NbPtGa in No. 216, -1% uniaxial strain along [001]; MS-PBEl; calculated minimum direct band gap 0.617 eV